compound & symmetry & case & method & remark & result \\
\hline
gas-phase ion-pair formation e⁻ + TiCl3(SMe) → TiCl3⁻ + SMe⁺ (rearranged) + e⁻ & - & - & ωB97M-V//ωB97X-D3(BJ) & not checked against measurements; unsure, as CCSD(T) disagrees & thermochemical onset at 0 K 8.10 eV \\
the aqueous cleavage of the Si-N bond of Si(NH2)(OH)2-NH2 (a cluster model of silicon nitride) by two HF & - & 3 further explicit waters, etchant at 1 mol/L, its parts already together, associative path & ωB97M-V/C-PCM//B3LYP-D4 & this method missed its lab check & Gibbs energy of the third reaction intermediate (adduct) minus the summed Gibbs energies of the individual reactants at 25 °C -111.4 kJ mol⁻¹; ΔG(TS4) vs. separated reactants (Si–N cleavage, 25 °C) -78.9 kJ mol⁻¹; ΔG of the product complex vs. separated reactants (25 °C) -117.5 kJ mol⁻¹ \\
ZrC & Fm-3m & Sc on Zr's site, rich limits set by the pure elements or spontaneous vacancies, ignoring other compounds & PBEsol on r2SCAN geometries & not checked against measurements & heat of solution of bulk scandium at the Zr-rich limit 0.11 eV; heat of solution of bulk scandium at the C-rich limit -0.86 eV \\
orthorhombic (Pca2_1) Hf0.5Zr0.5O2(001) ferroelectric capacitor with Ti-terminated TiN(111) electrodes at zero bias & - & 8 cation planes thick, ordered alloy, rock-salt TiN strained to fit the film, abrupt single-domain model, polarization counted from cubic fluorite, with Pt in place of the metal of the electrode's first plane at its top interface, at the top electrode & RPBE on r2SCAN+rVV10 geometries & the same calculation in r2SCAN+rVV10 missed its lab check; an electrode reconstructed; includes any change in the interface's bonding & change in electron Schottky barrier height on polarization reversal (P away from minus toward the electrode) -0.21 eV \\
second transition state in the aqueous cleavage of the Si-N bond of Si(OH)-NH at a corner of the cage Si4(NH)6, whose other corners bear H (a cluster model of silicon nitride) by H3PO4 & - & 3 further explicit waters, etchant at 1 mol/L, associative path; at this point: H transfer & B3LYP-D4/C-PCM & - & interatomic distance r(Si-N) for the bond to the departing group 1.735 Å; absolute value of the imaginary frequency 784 cm^-1 \\
N at the Σ17 (410)[001] symmetric tilt grain boundary in fcc Cu & - & interstitial, 3.79 solute atoms per nm² & PBEsol + Landauer transport & the same calculation in r2SCAN missed its lab check on pure metals' clean boundaries; may not be converged & impurity-induced excess boundary resistance (resistance × area) 0.504 fΩ m²; areal resistance 0.632 fΩ m²; average reflection probability R 41.9 %; conductance per area from the Landauer formula 0.6626 ×10¹⁵ S/m² \\
amorphous SiO_x (x = 1.5) in a supercell of composition Si44O66 & - & reaction Si-O + NH3 → Si-NH2 + H-O of one molecule with one Si-O bond, at one 1.62 Å bond picked as typical, with the attacked Si bonded to 3 O and 1 Si, and the leaving O to 2 Si at an angle of 150° to the bond, with the molecule beside it, before it reacts & r2SCAN+rVV10 & the glass is a bond-switching model & Si–O distance (attacked atom to leaving atom) 1.61 Å; Si···N separation of the attacked centre and the guest molecule's N 3.74 Å; r(N_mol···H_transferred) 1.02 Å; d(O_leaving–H_transferred) 3.05 Å \\
F on an interstitial site of the Al-terminated θ-CuAl2(001) / N-terminated WC-type TaN(0001) coincidence interface & - & one solute atom per 1.08 nm², matched at 3:15 surface cells, rotated by 15°, TaN strained by 0.1% and -3.7% & r2SCAN meta-GGA & this method missed its lab check; an idealized interface, with no sites tried inside the TaN; it's nearly two separate defects in one place; the fracture surfaces are metastable; the host has moments that may be an artifact; the conductor would break within itself first & change in ideal work of separation per segregant atom, Rice-Wang thermodynamic model, segregant on the TaN fracture surface (negative if embrittling) -1.42 eV; change in work of separation per unit area, solute on the TaN fracture surface -0.21 J/m^2 \\